Computed values

- free-standing (100) slab of tetragonal (P42/nmc) Hf₀.₅Zr₀.₅O₂ with 5 cation layers, indices based on a 3.6 × 3.6 × 5.2 Å unit cell, layered Hf/Zr ordering, bare surfaces: one-shot HSE06 on r²SCAN+rVV10 orbitals and geometries (remark: not checked against measurements; the k-mesh can miss a band edge) ionisation energy (mean of both faces) 6.20 eV, electron affinity (mean of both faces) 1.44 eV, calculated band gap (counting any surface states) 4.75 eV
- unsaturated bond on a Si atom bonded to three N atoms, close to the interface of Si₃N₄ on the polar faces of GaN, 5.1 Å into the amorphous Si3N4 from interface 2, the N face, (000-1), of GaN against Si3N4, total charge 0, reaction: among the atoms of Si-H + NH3, a step that breaks Si-H, Si-H and N-H and forms Si-H, Si-H and H-N: r2SCAN meta-GGA (remark: one path at one site in one model; not checked against measurements) reaction energy (final less initial state) 0.00 eV
- alpha-germanium, Zrᵢ, in the most stable geometry along its diffusion pathway: HSE06 hybrid DFT (remark: the same calculation in r2SCAN missed its lab check) lowest principal value of the elastic dipole (positive if it expands the crystal) (charge +2, Fermi level at the valence band top) 9.9 eV, middle principal value of the elastic dipole (positive if it expands the crystal) (charge +2, Fermi level at the valence band top) 9.9 eV, highest principal value of the elastic dipole (positive if it expands the crystal) (charge +2, Fermi level at the valence band top) 12.3 eV
- zincite (zinc(II) oxide), Cd_Zn, charge-neutral: PBEsol (partly with r²SCAN force constants) + T-matrix (remark: not checked against measurements) resonant phonon-scattering frequency 2.0 THz
- the gas-phase dissociative electron attachment e⁻ + GeCl(NH2) → Ge(NH2)⁻ + Cl: CCSD(T)//ωB97X-D3(BJ) (remark: not checked against measurements) thermochemical threshold energy at 0 K 3.91 eV
- amorphous SiO2 with 4.1 OH per nm², bis(cyclopentadienyl)dihydridomolybdenum adsorbed on a full inhibitor layer of bis(dimethylamino)dimethylsilane (bound by SiMe2(NMe2)2 + H* → SiC4H12N* + C2H7N; 2.1 per nm²), 1.45 nm² cell: r²SCAN+rVV10 (remark: not checked against measurements; one patch of a glass that a learned potential made; the slab has a lower form) molecular adsorption energy (negative if bound) -0.79 eV
- substitutional Y on the Zr site with a paired O vacancy at the 180° domain boundary on the (010) plane in polar Pca2₁ ZrO₂, Pbca-like DW, reversed tetragonal mode, in-register polar layers, q = +1, pair at nonpolar parent positions (0, 0, 0) and (0.25, -0.25, -0.25), O site (CN = 3), A_DW = 54 Å² per pair, DW motion via the through-cation-plane O path: r²SCAN+rVV10 (remark: not checked against measurements; the defect partly reverses its neighbours; the defect changes its form as the wall passes; a layer can be half reversed, so the wall's places are only nominal; a lower path may be missing; uncorrected for its images' field, which can attract the wall) barrier for the wall to step through the defect (easier direction) 0.945 eV, barrier for the wall to step through the defect (harder direction) 1.202 eV, highest overall climb for the wall to pass the defect (easier direction) 1.279 eV, highest overall climb for the wall to pass the defect (harder direction) 1.442 eV
- Al-doped SiGe (F-43m, 8.7×10²⁰ cm⁻³, 3.7% of Si sites substituted), ordered alloy, periodically repeated neutral dopants, lattice constants fixed at the undoped r2SCAN values, no SOC: r2SCAN meta-GGA (remark: not checked against measurements) dopant scattering potential for holes (rms matrix element times cell volume, between states 0.65 Å⁻¹ apart and 0.43 eV from the band edge) 45 eV Å³
- amorphous Al2O3 with 7.2 OH per nm², reaction MoCl5 → MoCl4* + Cl* at a full inhibitor layer of pyrrole (bound by pyrrole + OH* → C4H4N* + H2O; 2.7 per nm²), 1.11 nm² cell, gas at 10 Pa: transition-state theory on r²SCAN+rVV10 (remark: not checked against measurements; one patch of a glass that a learned potential made; the slab has a lower form; with estimated vibrations) log10 of the prefactor of the reaction from the adsorbed state in s⁻¹ (400 °C) 13.2, log10 of the rate constant of the reaction from the adsorbed state in s⁻¹ (400 °C) 4.6
- 4-atom Cu cluster on the bare RuAl(110) surface, most stable configuration found, no reaction with the surface: DFT (PBEsol) (remark: the same calculation in r2SCAN+rVV10 missed its lab check) binding energy per atom against isolated adatoms (positive if bound) 0.29 eV, energy to detach one atom as an isolated adatom 0.53 eV, energy per atom relative to the bulk metal 0.29 eV, binding energy per atom against free atoms (positive if bound) 3.79 eV, energy to split into adsorbed clusters of 2 and 2 atoms 0.59 eV
- one Cd atom on free-standing monolayer 1H-WSe2 with two Se vacancies, one in each face and as close as they can be: RPBE on r²SCAN+rVV10 geometries (remark: not checked against measurements) barrier to pass through the sheet from where it lands 3.78 eV
- OSG (SiCOH) with two methyl groups per three Si atoms (modeled as Si₂₇C₁₈O₄₅H₅₄), reaction Si-O + HBr → Si-Br + H-O of one molecule with one Si-O bond, at a typical Si–O–Si linkage of 145°, breaking bond 1.61 Å, target Si bonded to 4 O, leaving O to 2 Si: PBE0-D3(BJ) on r²SCAN+rVV10 geometries (remark: barely checked against measurements; the glass is a bond-switching model; probably about 0.2 eV too low, to judge by coupled cluster on molecules) transition-state energy (relative to the free gas and the empty glass) 1.22 eV, activation barrier (from the molecule's lowest state beside the bond) 1.67 eV
- vapor-phase elimination of atomic Cl from HfFCl₃ to give HfFCl₂: PBE0-D3(BJ)//ωB97X-D3(BJ) (remark: not checked against measurements) bond dissociation energy at 0 K 5.19 eV
- AlN (aluminium nitride) (P6₃mc, hexagonal), Mg solute atom at an Al lattice site near the I1 SF on (0001), charge state -1, relative to its bulk site on the lower-energy side of the polar fault: HSE06 on r²SCAN geometries (VASP) (remark: not checked against measurements; uncertain by about 0.01 eV from the potential step across the fault) site energy (1.0 Å from the fault's middle towards the anion face, in cubic stacking) 0.197 eV, site energy (1.6 Å from the fault's middle towards the cation face, in hexagonal stacking) 0.077 eV, site energy (4.0 Å from the fault's middle towards the cation face, in hexagonal stacking) -0.004 eV
- wurtzite Al0.67Sc0.33N with compensating vacancies on 2.08% of the cation sites and compensating vacancies on 2.08% of the N sites, stress-free, one quasi-random Al31Sc16N47 cell: DFT (PBEsol) static permittivity perpendicular to c (at fixed strain) 10.18, static permittivity along c (at fixed strain) 15.25
- BH₂N(CH₃)₂(ads) → N(CH₃)₂(ads) + BH₂(ads) on Mo(321): optB88-vdW//rev-vdW-DF2 (remark: the same calculation in rev-vdW-DF2 missed its lab check) activation barrier from the adsorbed reactant 0.91 eV, energy of the transition state relative to the gas-phase reactant -1.33 eV
- Ir self-adatom on fcc Ir(100), without surface reconstruction: r2SCAN meta-GGA (remark: this method missed its lab check; uses lower magnetic states in which it wasn't relaxed) migration barrier 0.48 eV, activation energy of diffusion, formation plus migration 1.24 eV
- c-Ge (Fd-3m) at a substitutional Sb doping level of 8.1×10²⁰ cm⁻³ (atomic fraction 1.85%), periodic charge-neutral doping, pristine r2SCAN lattice constants, SOC not included, using the L-valley conduction band edge: TASK on r²SCAN geometries (remark: not checked against measurements; the sampled k-points may miss some valleys) Fermi level above the conduction band edge 0.443 eV
- the aqueous cleavage of the Si-O bond of Si(OH)3-OHf(OH)3 (a cluster model of a silicate of Hf) by HF with H3O⁺, 3 further explicit waters, etchant at 1 mol/L, its parts already together, associative path: ωB97M-V/SMD//B3LYP-D4 (remark: this method missed its lab check; a structure keeps a stray imaginary mode; includes the metal's uptake of water; the metal may hold too few waters; forms with a further bridge, which can be much lower, were left out) electronic energy of the first transition state relative to the separated reactants (Si-F forms and H transfer) -151.3 kJ/mol
- CH4 adsorbed on bare In0.5Ga0.5As(110), coverage 0.69 per nm², intact: rev-vdW-DF2//r²SCAN+rVV10 (remark: the same calculation in r2SCAN+rVV10 missed its lab check; the alloy is an ordered stand-in) adsorption energy (negative if bound) -0.15 eV
- surface step SiI₂OC(CH₃)(CHC(CH₃)(O))* → SiIOC(CH₃)(CHC(CH₃)(O))* + I* on the Si-terminated NiSi₂(111) surface: optB88-vdW//rev-vdW-DF2 (remark: not checked against measurements) reaction energy (each species adsorbed separately) -0.22 eV
- underdense amorphous InGaZnO₄ of density 5.53 g/cm³, Ga atom (bonded to 4 O; to 5 O without the defect; 2.98 Å from the defect) at interstitial H (charge -1; as a hydroxyl; nearest metals Ga at 2.3 Å, Ga at 2.4 Å, Ga at 3.0 Å, Ga at 3.0 Å and Ga at 3.1 Å): HSE06 on r²SCAN geometries (remark: such values missed their lab check; a learned potential made the glass; metals trap two of the electrons, and in HSE06 such forms are almost never as stable as charge +1; includes a lasting rearrangement of the glass) quadrupole coupling C_Q of ⁷¹Ga -27.6 MHz
- a-Ta₂O₅ slab with 4.7 surface OH per nm², bis(dimethylamino)dimethylsilane adsorbed, 10 Pa gas pressure, 1.27 nm² cell: transition-state theory on r²SCAN+rVV10 (remark: not checked against measurements; one patch of a glass that a learned potential made; the slab has a lower form) log10 of the equilibrium fractional coverage by the intact molecule, ignoring reactions (250 °C) -3.0
- ZB gallium(III) arsenide, Oᵢ, defect charge -2, carrier-phonon scattering not included: r²SCAN + T-matrix and Boltzmann transport (remark: this method missed its lab check on dopants that give free carriers; the defect's scattering is probably a little low) lattice thermal conductivity at 300 K (1e17 defects/cm³) 42.5 W/(m K), lattice thermal conductivity at 300 K (1e18 defects/cm³) 42.0 W/(m K), lattice thermal conductivity at 300 K (1e19 defects/cm³) 37.9 W/(m K), lattice thermal conductivity at 300 K (1e20 defects/cm³) 22.8 W/(m K), lattice thermal conductivity at 300 K (1e21 defects/cm³) 9.07 W/(m K)